compound & space group & case & method & remark & surface energy [J/m²] \\
\hline
(010)-oriented In$_{32}$PtHg$_7$Se$_{24}$ surface & P1, #1 & - & r2SCAN+rVV10 & - & 0.41 \\
(211)-oriented Cu$_4$HfMg surface & F$\bar{4}$3m, #216 & - & r2SCAN & - & 1.80 \\
(20$\bar{1}$)-oriented BiCu$_4$Al$_3$S$_8$O$_{32}$ surface & C2/m, #12 & - & r2SCAN & - & 0.19 \\
(20$\bar{1}$)-oriented Ag$_4$In$_4$TeO$_{32}$Se$_7$ surface & Cm, #8 & - & r2SCAN & may be polar & 0.67 \\
(111)-oriented B2 CdTm surface & - & - & r2SCAN & - & 1.28 \\
bixbyite In2O3 & Ia-3 & (111) surface & r2SCAN+rVV10 & - & 1.20 \\
(110)-oriented Ga$_2$TeSe$_2$ surface & I4$_1$md, #109 & - & r2SCAN & - & 0.40 \\
(10$\bar{1}$3)-oriented Na$_3$BrCl$_2$ surface & P$\bar{3}$m1, #164 & - & r2SCAN & - & 0.26 \\